Simulation summary

A (110) slab of cubic radium yttrium molybdenum oxide (Ra2YMoO6) (#225) (8.9 Å thick film) was studied in r2SCAN+rVV10, where its density of states N(E) averaged over approximately E_F ± 0.2 eV equals 0.510 states/eV per atom. A (001) film of Pd2Al (about 15 Å thick, with Pt for the outermost Pd) was studied in LDA (VWN) (remark: doubtful), where its density of states N(E) averaged over approximately E_F ± 0.2 eV equals 0.285 states/eV per atom. A (100) slab of orthorhombic Ag3PTe4 (#31) (17.3 Å thick film) was studied in r2SCAN+SOC (remark: doubtful: it includes the strain energy of another functional's geometry), where its specific surface energy equals 0.23 J/m^2. monoclinic Ga2Al2P3Sb (#6) was studied in DFT-HSE06, where its computed widest gap in the density of states around E_F equals 1.140 eV and its computed highest occupied to lowest unoccupied eigenvalue gap equals 1.140 eV.